Computed values

Crystal; Theory; Remark; Result
a-B0.42N0.36Si0.22 (mass density 2.821 g cm⁻³); r²SCAN+rVV10; "a learned potential made the glass; this method failed its lab check; its conductivities tend to be low"; Allen-Feldman thermal conductivity at 600 K 1.66 W/m·K
a-Hf0.56Zr0.32Al0.12OxNy (N/(N+O) = 0.11); r²SCAN+rVV10; "a learned potential made the glass; this method failed its lab check; its conductivities tend to be low"; "Allen-Feldman thermal conductivity at 100 K 0.402 W/m·K; Allen-Feldman thermal conductivity at 150 K 0.565 W/m·K; Allen-Feldman thermal conductivity at 200 K 0.689 W/m·K; Allen-Feldman thermal conductivity at 250 K 0.781 W/m·K; Allen-Feldman thermal conductivity at 400 K 0.931 W/m·K; Allen-Feldman thermal conductivity at 500 K 0.978 W/m·K"
a-Sn0.46Ga0.34In0.2O1.73; r²SCAN+rVV10; "a learned potential made the glass; this method failed its lab check; its conductivities tend to be low"; "Allen-Feldman thermal conductivity at 100 K 0.438 W/m·K; Allen-Feldman thermal conductivity at 150 K 0.587 W/m·K; Allen-Feldman thermal conductivity at 200 K 0.692 W/m·K; Allen-Feldman thermal conductivity at 250 K 0.765 W/m·K; Allen-Feldman thermal conductivity at 400 K 0.882 W/m·K; Allen-Feldman thermal conductivity at 500 K 0.917 W/m·K"
a-Ge29Si9Sn12Te50; r²SCAN+rVV10; "a learned potential made the glass; this method failed its lab check; its conductivities tend to be low"; Allen-Feldman thermal conductivity at 600 K 0.155 W/m·K
a-Ge22Sb39Te39; r²SCAN+rVV10; "a learned potential made the glass; this method failed its lab check; its conductivities tend to be low"; "Allen-Feldman thermal conductivity at 100 K 0.148 W/m·K; Allen-Feldman thermal conductivity at 150 K 0.154 W/m·K; Allen-Feldman thermal conductivity at 200 K 0.156 W/m·K; Allen-Feldman thermal conductivity at 250 K 0.157 W/m·K; Allen-Feldman thermal conductivity at 400 K 0.158 W/m·K; Allen-Feldman thermal conductivity at 500 K 0.158 W/m·K"
a-Hf0.73Lu0.27O1.865; r²SCAN+rVV10; "a learned potential made the glass; this method failed its lab check; its conductivities tend to be low"; Allen-Feldman thermal conductivity at 600 K 0.924 W/m·K
amorphous Sb27Ga17Te50Se6; r²SCAN+rVV10; "a learned potential made the glass; this method failed its lab check; its conductivities tend to be low"; Allen-Feldman thermal conductivity at 600 K 0.150 W/m·K
a-Si–B–H (10 at.% Si, 78 at.% B and 12 at.% H, mass density 2.146 g cm⁻³); r²SCAN+rVV10; "a learned potential made the glass; this method failed its lab check; its conductivities tend to be low"; Allen-Feldman thermal conductivity at 600 K 1.21 W/m·K
a-Hf0.7Sr0.19Zr0.11O1.81; r²SCAN+rVV10; "a learned potential made the glass; this method failed its lab check; its conductivities tend to be low"; "Allen-Feldman thermal conductivity at 100 K 0.395 W/m·K; Allen-Feldman thermal conductivity at 150 K 0.530 W/m·K; Allen-Feldman thermal conductivity at 200 K 0.629 W/m·K; Allen-Feldman thermal conductivity at 250 K 0.701 W/m·K; Allen-Feldman thermal conductivity at 400 K 0.815 W/m·K; Allen-Feldman thermal conductivity at 500 K 0.850 W/m·K"
a-In0.62Sn0.24W0.14O1.83; r²SCAN+rVV10; "a learned potential made the glass; this method failed its lab check; its conductivities tend to be low"; "Allen-Feldman thermal conductivity at 100 K 0.412 W/m·K; Allen-Feldman thermal conductivity at 150 K 0.539 W/m·K; Allen-Feldman thermal conductivity at 200 K 0.627 W/m·K; Allen-Feldman thermal conductivity at 250 K 0.688 W/m·K; Allen-Feldman thermal conductivity at 400 K 0.784 W/m·K; Allen-Feldman thermal conductivity at 500 K 0.813 W/m·K"
amorphous Ta37Hf35Ge22W6 oxide; r²SCAN+rVV10; "a learned potential made the glass; this method failed its lab check; its conductivities tend to be low"; Allen-Feldman thermal conductivity at 600 K 0.756 W/m·K
a-C–H (86 at.% C and 14 at.% H, mass density 2.292 g cm⁻³); r²SCAN+rVV10; "a learned potential made the glass; this method failed its lab check; its conductivities tend to be low"; "Allen-Feldman thermal conductivity at 100 K 0.432 W/m·K; Allen-Feldman thermal conductivity at 150 K 0.764 W/m·K; Allen-Feldman thermal conductivity at 200 K 1.09 W/m·K; Allen-Feldman thermal conductivity at 250 K 1.37 W/m·K; Allen-Feldman thermal conductivity at 400 K 1.99 W/m·K; Allen-Feldman thermal conductivity at 500 K 2.24 W/m·K"